Task: estimate the LAK on r2SCAN geometries result for a Zn atom (bonded to 4 O; 3.48 Å from the defect) at an O vacancy holding one H (charge -1; as H on metal; the missing O was bonded to 4 In; nearest metals In at 1.8 Å, In at 1.9 Å, In at 2.1 Å, In at 2.8 Å and Ga at 3.7 Å) in amorphous In-Ga-Zn oxide (In:Ga:Zn = 5:1:3) (remark: such values missed their lab check; a learned potential made the glass; it may ionize in a larger cell; metals trap two of the electrons, and in HSE06 such forms are almost never as stable as charge +1; the sign means little, as η is near 1).
Answer: quadrupole coupling C_Q of ⁶⁷Zn -23.4 MHz

Q: What does r2SCAN give for an O atom (bonded to 2 Hf at 2.06 to 2.24 Å and 2 Zr at 2.19 to 2.25 Å; 3.3 Å from the defect's centre; 4.1 Å into the orthorhombic Hf0.5Zr0.5O2 from the electrode's outer plane that the polarization points towards) at interstitial O (1.4 Å outside the electrode's outer plane that the polarization points towards) in a stack of orthorhombic Hf0.5Zr0.5O2 between TiN(111) electrodes (remark: one small model of the interface; the stack's own moments are left out)?
A: The Bader charge of O (ground state) is -1.41 e.

Task: estimate the r2SCAN on r2SCAN+rVV10 geometries result for P3̅m1 HfS2 with Cl at 3.1×10²⁰ cm⁻³ on 1.04% of S sites (layered crystal in bulk form, neutral dopant superlattice, r2SCAN+rVV10 cell parameters of the undoped host, SOC excluded) (remark: not checked against measurements).
Answer: shift of the valence band edge on doping (aligned at the host's cores) -0.029 eV, spectral weight kept by the valence band edge 98 %, share of the valence band edge on Cl 0.2 %, shift of the conduction band edge on doping (aligned at the host's cores) -0.028 eV, spectral weight kept by the conduction band edge 82 % and share of the conduction band edge on Cl 0.2 %

Q: What does HSE06 on r2SCAN geometries give for an In atom (neighbours O at 2.07, 2.09, 2.14, 2.24 and 2.28 Å; nearest metal In at 3.23 Å; 2.23 Å from the defect) at an O vacancy with one H 3.5 Å away (charge 0; as H on metal; the missing O was bonded to 1 In, 1 Ga and 2 Zn; the metals nearest to the vacant site are In at 1.7 Å, In at 2.2 Å, In at 2.3 Å, Zn at 2.9 Å and Ga at 3.4 Å) in amorphous InGaZnO_x (In/Ga/Zn molar ratio 4/2/3) (remark: a learned potential made the glass; this form is never the stable one in HSE06)?
A: The net s spin on the atom (in its PAW sphere) is 0.003 electrons, the net p spin on the atom (in its PAW sphere) is 0.005 electrons and the net d spin on the atom (in its PAW sphere) is 0.006 electrons.

Q: What does HSE06 on r2SCAN geometries give for the recoil ejection of SiO3 from the surface of β-Si3N4(10-10) (bare, then 2 N exchanged for 3 O, 3.0/nm²) (collective kick of the SiO3 unit (shared ligands in) along the surface normal, outward, 1 Si–N and 3 O–Si bonds to the surface, Si at −1.04 Å relative to the highest atom, 1.32 nm² cell, 0 K) (remark: not checked against measurements)?
A: The frozen-atom removal energy (to take neutral SiO3 far away with every atom frozen) is 18.61 eV.

Task: estimate the r2SCAN+rVV10 result for the reaction Si-O + CH3OH → Si-OCH3 + H-O of one molecule with one Si-O bond in amorphous SiOCN (hydrogen content 11 at.%, cell composition Si40O40N18C10H14) (local geometry of one site selected for a low transition state: Si–O 1.63 Å, Si–O–Si 144°, 4 O nearest neighbours at the attacked Si, 2 Si at the leaving O) (remark: this method missed its lab check on reaction energies; the glass is a bond-switching model).
Answer: reaction energy (from the free gas and the empty glass, negative if favourable) -0.84 eV

Q: What does r2SCAN+rVV10//rev-vdW-DF2 give for CH3CH(CH3)NH2/Ni2Al3(10-11) (Al-terminated) (remark: the same calculation in rev-vdW-DF2 missed its lab check)?
A: The adsorption energy (negative if bound) is -1.45 eV and the formation energy (against CH4(g), NH3(g) and H2(g)) is 0.89 eV.

Task: estimate the LAK on r2SCAN geometries result for a Ga atom (neighbours O at 1.77, 1.87, 1.88 and 1.89 Å; nearest metal Ga at 2.79 Å; 7.16 Å from the defect) at an O vacancy holding one H (charge 0; as H on metal; the missing O was bonded to 3 Ga; nearest metals Ga at 2.0 Å, Ga at 2.1 Å, Ga at 2.1 Å, Ga at 3.0 Å and Ga at 3.2 Å) in amorphous Ga2O3 (remark: not checked against measurements; a learned potential made the glass; the isotropic part lacks core polarization; this form is never the stable one in HSE06).
Answer: isotropic ⁶⁹Ga hyperfine coupling 37.8 MHz, principal ⁶⁹Ga hyperfine value (smallest in size) 35.8 MHz, principal ⁶⁹Ga hyperfine value (middle in size) 36.2 MHz and principal ⁶⁹Ga hyperfine value (largest in size) 41.3 MHz

Task: estimate the LAK on r2SCAN geometries result for Be-substituted BAs (F-43m, B-site dopant fraction 6.25%, dopant concentration 2.3×10²¹ cm⁻³) (periodic neutral impurities, r2SCAN lattice of the undoped host, spin-orbit coupling neglected) (remark: not checked against measurements).
Answer: Fermi level below the valence band edge (undoped host with as many holes in jellium) 0.587 eV

Q: What does r2SCAN on HSE06 geometries give for the C-Si pair (C_N–Si_B) in hexagonal BN (at the measured lattice, charge +1, spin 1/2, about Cs symmetry, nucleus: C with 2 B at 1.51 Å and 1 Si at 1.74 Å, part of the defect and with the most spin) (remark: in a test radical the isotropic part was over 25% off the all-electron value)?
A: The isotropic ¹³C hyperfine coupling a is 80.6 MHz and the axial ¹³C hyperfine coupling b (A∥ = a + 2b) is 59.7 MHz.

Task: estimate the HSE06 on r2SCAN geometries result for an O atom (bonded to 2 In and 2 Zn; 3.89 Å from the defect) at an O vacancy (charge 0; the missing O was bonded to 3 In and 1 Zn; nearest metals In at 1.6 Å, In at 2.1 Å, In at 2.4 Å, Zn at 2.7 Å and In at 3.7 Å) in amorphous In-Zn oxide (In:Zn = 2:1) (remark: such values missed their lab check; a learned potential made the glass; it may ionize in a larger cell).
Answer: quadrupole coupling C_Q of ¹⁷O -1.10 MHz

Q: What does r2SCAN+rVV10 give for rock salt-type ZnS:Mg (33.3% of cations) (fully relaxed Zn32Mg16S48 supercell, one special quasi-random structure)?
A: The effective coordination number of Zn is 6.0, the mean bond length of Zn is 2.532 Å, the effective coordination number of Mg is 6.0, the mean bond length of Mg is 2.573 Å, the effective coordination number of S is 6.0 and the mean bond length of S is 2.545 Å.